First-principles data

crystal; symmetry; case; method; theoretical bandgap energy [eV]
yttrium scandium indium nitride (YSc2InN4); I-4m2, #119; under biaxial strain of +2% in the (001) plane; mBJ; 1.8
ordered Sn0.8Ge0.2Se2; P-3m1, #164; [1-100] axis strained uniaxially by +2.4%; PBEsol+D3; 0.0
SnPb2SeTe2; P-3m1, #164; [11-20] axis strained uniaxially by +1.2%; LDA (VWN); 0.2
potassium aluminum tantalum chloride (K4AlTaCl12); R-3m, #166; under biaxial strain of +2.4% in the (10-10) plane; HSE06@PBE; 2.9